Simulation summary

Within DFT-r2SCAN, FeCo3Pt4Ni6 (space group Pm) is found to have a density of states within about 0.4 eV of the Fermi energy of 0.970 states/eV per atom, a spin polarization ratio near the Fermi energy of -68.77 % and a largest atomic spin magnetic moment of 3.114 μ_B.
TaSiGe (space group Fmm2) was studied in DFT-r2SCAN, where its cell volume per atom equals 15.3 A^3/atom.
A thin film exposing the (100) face of CsHSe (roughly 10 angstroms thick, using the ordered phase's crystallographic axes, outermost cesium atoms replaced by rubidium) was studied in HISS+SOC, where its ionization energy equals 5.13 eV.
Sc₂GeO₅ (space group C2/c) was studied in DFT-r2SCAN, where its bulk elastic modulus equals 154 GPa.
Within BLYP, the B8 BaO (10-10) surface (13.0 Å thin film) (remark: doubtful: it includes the strain energy of another functional's geometry) is found to have a surface energy of 0.67 J m-2.
the SrMgZn (11-20) surface (space group P-6m2) (7.2 Å thin film) was studied in DFT-PBEsol (remark: doubtful), where its density of states within about 0.2 eV of the Fermi energy equals 0.896 states/eV per atom.
Within DFT-PBEsol, the Mn₃Ni (1 0 0) surface (space group I4/mmm) (3.5 Å thin film) is found to have an electron work function of 3.82 eV.
Within DFT-r2SCAN, a Mg substitutional on Cu in CaCu₂O₃ (space group Pmmn) (1-in-16 replacement) is found to have an average bond length at the dopant site (4 nearest neighbors) of 2.062 Å and a relative change in volume per atom of -1.273 %.
Within optB88-vdW, As substituting for Se (2-fold site) in PtTeSe4 (space group C2/m) (1 in 24) (remark: doubtful: it includes the strain energy of another functional's geometry) is found to have an energy of substitution of 0.14 eV.
Within TM, the (010) surface of Al5P4As (space group Cm) (5.8 Å film) is found to have a calculated minimum direct band gap of 0.586 eV.
Within DFT-PBEsol, Sb substituting for Hf (4-fold site) in Hf3Ge2 (space group P4/mbm) (1 in 18) is found to have an energy of substitution of 2.23 eV.
The (10-11) surface of Fe8Al3 (space group R-3m) (3.4 Å film) was studied in DFT-PBEsol, where its surface energy equals 2.66 J m-2.
Within DFT-HSE06, a neutral native As interstitial in Sr₂PdNi₃As₄ (space group P-4m2) (supercell size: 30 atoms) is found to have a density of states within about 0.4 eV of the Fermi energy of 0.346 states/eV per atom.
Within PBEsol+DMFT, a Ge substitutional on Al in AlVO₄ (space group P2/c) (1-in-4 replacement) is found to have a largest persistent d-electron local moment in the paramagnet of 0.970 μ_B and a maximum short-time (τ = 0) d-shell moment of 1.592 μ_B.
the Sr₃Al₂Ge₂ (0 1 0) surface (space group Immm) (9.6 Å thin film) was studied in r2SCAN+rVV10 (remark: doubtful: it includes the strain energy of another functional's geometry), where its surface energy equals 0.98 J m-2.
Neutral H in an interstitial position in ScTi₂Pt₉ (space group P4/mmm) (supercell size: 24 atoms) was studied in DFT-r2SCAN, where its largest displacement of a host atom equals 0.061 Å.
Within DFT-r2SCAN, MnCo₄Al₅ (space group P4/mmm) (remark: doubtful) is found to have a cell volume per atom of 11.7 A^3/atom.
Na2CuAs (space group Cmcm) was studied in DFT-PBEsol, where its Voigt–Reuss–Hill shear modulus equals 20.12 GPa, its E_VRH equals 50.26 GPa, its Poisson's ratio (Voigt–Reuss–Hill average) equals 0.249, its isotropic aggregate VP equals 4.021 km s⁻¹, its speed of sound (shear waves, polycrystal) equals 2.325 km s⁻¹ and its Debye temperature ΘD from the average sound velocity equals 280.4 K.
ordered Mg₀.₁₂₅Cd₀.₈₇₅Te (space group I-42m) was studied in DFT-HSE06, where its calculated largest eigenvalue gap in the neighborhood of the Fermi level equals 1.720 eV and its calculated HOMO-LUMO energy gap ΔEHL equals 1.720 eV.
A Tl substitutional on Sn in SnSb₂Te₄ (space group R-3m) (1-in-4 replacement) was studied in rMS-RPBEl (remark: doubtful: it includes the strain energy of another functional's geometry), where its energy of substitution equals 0.18 eV.
Within DFT (LDA), the WIrO₄ (0 1 0) surface (space group Cmmm) (6.7 Å thin film) is found to have a surface energy of 1.61 J m-2.
Within DFT-HSE06, Cu₄In₃Sn₃Bi₂ (space group Cm) is found to have a density of states within about 0.4 eV of the Fermi energy of 0.321 states/eV per atom.
Within DFT-HSE06, a neutral Sb vacancy (10-fold site) in Au₅Ag₂In₆Sb₂ (space group P1) (pure-element reservoirs, 30-atom supercell) (remark: doubtful: it includes the strain energy of another functional's geometry) is found to have an E_f of 0.87 eV.
Within DFT-HSE06, AgTl2CrCl6 (space group C2/m) is found to have a largest atomic spin magnetic moment of 2.863 μ_B.